indium-doped tetragonal Hf₀.₅Zr₀.₅O₂ (space group P42/nmc) with In on 12.5% of its cation sites and compensating vacancies on 3.12% of its O sites (stress-free, one quasi-random Hf14Zr14In4O62 cell) was studied in PBEsol (remark: not checked against measurements), where its shortest edge of the pseudocubic cell equals 5.069 Å, its middle edge of the pseudocubic cell equals 5.080 Å and its longest edge of the pseudocubic cell equals 5.162 Å.
P21/c Hf₀.₅Zr₀.₅O₂ with 6.25% of the cations replaced by La, charge-balanced by O vacancies at 1.56% site concentration (stress-free, one quasi-random Hf15Zr15La2O63 cell) was studied in LDA (remark: not checked against measurements), where its shortest edge of the pseudocubic cell equals 5.086 Å, its middle edge of the pseudocubic cell equals 5.202 Å and its longest edge of the pseudocubic cell equals 5.233 Å.
dysprosium-doped tetragonal Hf₀.₅Zr₀.₅O₂ (space group P42/nmc) with Dy on 6.25% of its cation sites and compensating vacancies on 1.56% of its O sites (stress-free, one quasi-random Hf15Zr15Dy2O63 cell) was studied in r²SCAN (remark: not checked against measurements), where its shortest edge of the pseudocubic cell equals 5.094 Å, its middle edge of the pseudocubic cell equals 5.103 Å and its longest edge of the pseudocubic cell equals 5.194 Å.
Ge:Hf₀.₅Zr₀.₅O₂ in the antipolar Pbca phase, 6.25 cation% Ge (clamped to the polar phase's (111) plane at +1% biaxial strain, in its own lowest orientation, one quasi-random Hf15Zr15Ge2O64 cell) was studied in r²SCAN+rVV10 (remark: not checked against measurements), where its shortest edge of the pseudocubic cell equals 5.032 Å, its middle edge of the pseudocubic cell equals 5.086 Å and its longest edge of the pseudocubic cell equals 5.248 Å.
Si-doped monoclinic Hf₀.₅Zr₀.₅O₂ (P21/c) with 6.25% of cation sites substituted (stress-free, one quasi-random Hf15Zr15Si2O64 cell) was studied in LDA (remark: not checked against measurements), where its shortest edge of the pseudocubic cell equals 5.073 Å, its middle edge of the pseudocubic cell equals 5.081 Å and its longest edge of the pseudocubic cell equals 5.279 Å.
Within LDA, tetragonal (P42/nmc) Hf0.75Zr0.25O2 with Ba on 3.12% of the cation sites and compensating vacancies on 1.56% of the O sites (stress-free, one quasi-random Hf23Zr8BaO63 cell) (remark: not checked against measurements; the tetragonal cell is distorted, and is tetragonal only on average) is found to have a shortest edge of the pseudocubic cell of 5.047 Å, a middle edge of the pseudocubic cell of 5.062 Å and a longest edge of the pseudocubic cell of 5.081 Å.
Within PBEsol, tetragonal P42/nmc Hf₀.₅Zr₀.₅O₂ with Ti substituting 6.25% of the cations (clamped to the polar phase's (111) plane at -3% biaxial strain, in its own lowest orientation, one quasi-random Hf15Zr15Ti2O64 cell) (remark: not checked against measurements; the tetragonal cell is distorted, and is tetragonal only on average) is found to have a shortest edge of the pseudocubic cell of 5.094 Å, a middle edge of the pseudocubic cell of 5.100 Å and a longest edge of the pseudocubic cell of 5.246 Å.
non-polar orthorhombic (Pbcn) HfO2 with Se on 6.25% of the anion sites (stress-free, Hf32O60Se4 cell) was studied in LDA (remark: not checked against measurements), where its shortest edge of the pseudocubic cell equals 5.016 Å, its middle edge of the pseudocubic cell equals 5.178 Å and its longest edge of the pseudocubic cell equals 5.624 Å.
P21/c ZrO₂ with 6.25% of the cations replaced by Ca and 6.25% by W (stress-free, one quasi-random Zr28Ca2W2O64 cell) was studied in r²SCAN (remark: not checked against measurements), where its shortest edge of the pseudocubic cell equals 5.156 Å, its middle edge of the pseudocubic cell equals 5.228 Å and its longest edge of the pseudocubic cell equals 5.329 Å.
tetragonal HfO₂ (P42/nmc) whose cation sites are 3.12% La and 3.12% Al and whose O sites are 1.56% vacant for charge compensation (stress-free, one quasi-random Hf30LaAlO63 cell) was studied in PBEsol (remark: not checked against measurements; the tetragonal cell is distorted, and is tetragonal only on average), where its shortest edge of the pseudocubic cell equals 5.071 Å, its middle edge of the pseudocubic cell equals 5.094 Å and its longest edge of the pseudocubic cell equals 5.105 Å.
Pbcn Hf₀.₂₅Zr₀.₇₅O₂ (stress-free, one quasi-random Zr24Hf8O64 cell) was studied in r²SCAN+rVV10, where its shortest edge of the pseudocubic cell equals 4.981 Å, its middle edge of the pseudocubic cell equals 5.201 Å and its longest edge of the pseudocubic cell equals 5.673 Å.
P21/c Hf₀.₅Zr₀.₅O₂ co-doped with 6.25% Ta on the cation sublattice and 3.12% N on the anion sublattice (stress-free, one quasi-random Hf15Zr15Ta2O62N2 cell) was studied in PBEsol (remark: not checked against measurements), where its shortest edge of the pseudocubic cell equals 5.107 Å, its middle edge of the pseudocubic cell equals 5.179 Å and its longest edge of the pseudocubic cell equals 5.286 Å.
Within PBEsol, Ce-doped monoclinic Hf₀.₅Zr₀.₅O₂ (P21/c) with 6.25% of cation sites substituted (clamped to the polar phase's (001) plane at +1% biaxial strain, in its own lowest orientation, one quasi-random Hf15Zr15Ce2O64 cell) (remark: not checked against measurements) is found to have a shortest edge of the pseudocubic cell of 5.112 Å, a middle edge of the pseudocubic cell of 5.255 Å and a longest edge of the pseudocubic cell of 5.313 Å.
antipolar orthorhombic (Pbca) HfO2 with Al on 6.25% of the cation sites and compensating vacancies on 1.56% of the O sites, with the dopants filling adjacent cation planes in turn, normal to the polar phase's c axis (stress-free, Hf30Al2O63 cell) was studied in LDA (remark: not checked against measurements), where its shortest edge of the pseudocubic cell equals 4.935 Å, its middle edge of the pseudocubic cell equals 4.988 Å and its longest edge of the pseudocubic cell equals 5.148 Å.
ZrO₂:Ga,Sc (P21/c monoclinic), Ga on 3.12% and Sc on 3.12% of cation sites, compensating vacancies on 1.56% of O sites (stress-free, one quasi-random Zr30GaScO63 cell) was studied in LDA (remark: not checked against measurements), where its shortest edge of the pseudocubic cell equals 5.089 Å, its middle edge of the pseudocubic cell equals 5.164 Å and its longest edge of the pseudocubic cell equals 5.233 Å.
cobalt-doped tetragonal ZrO₂ (space group P42/nmc) with Co on 9.38% of its cation sites and compensating vacancies on 4.69% of its O sites (stress-free, one quasi-random Zr29Co3O61 cell) was studied in r²SCAN (remark: not checked against measurements), where its shortest edge of the pseudocubic cell equals 5.085 Å, its middle edge of the pseudocubic cell equals 5.086 Å and its longest edge of the pseudocubic cell equals 5.165 Å.